DFT results

| crystal | case | method | remark | result |
|---|---|---|---|---|
| reaction of Sn(OH)₂(CH₃)(OSn(OH)₃) with HF in water to yield Sn(OH)₃(CH₃) and SnF(OH)₃ | pure water as a continuum only, non-dissociated solutes at 1 mol/L | ωB97M-V/C-PCM//B3LYP-D4 | checked against only a few measurements | reaction free energy at 25 °C -22.8 kJ/mol |
| S(O)₂(OH)(OOH) + SiH(SiH₃)₃ → H₂SO₄ + SiH(SiH₃)₂(OSiH₃) (in water) | pure water as a continuum only, non-dissociated solutes at 1 mol/L | ωB97M-V/SMD//B3LYP-D4 | checked against only a few measurements | reaction free energy at 25 °C -500.1 kJ/mol; electronic reaction energy -503.6 kJ/mol |
| aqueous-phase reaction between H₃PO₄ and Si(OH)₃(NHSiF₃) giving Si(OH)₃(OP(O)(OH)₂) and SiF₃(NH₂) | pure water as a continuum only, non-dissociated solutes at 1 mol/L | PBE0-D3(BJ)/SMD//B3LYP-D4 | checked against only a few measurements | reaction free energy at 25 °C -35.9 kJ/mol |
| aqueous reaction between H₂O₂ and the [SiH₂(BH₃)(SiH₂OH)]⁻ anion yielding H₂O and [SiH₂(BH₃)(OSiH₂OH)]⁻ | pure water as a continuum only, non-dissociated solutes at 1 mol/L | PBE0-D3(BJ)/SMD//B3LYP-D4 | checked against only a few measurements | reaction free energy at 25 °C -506.8 kJ/mol |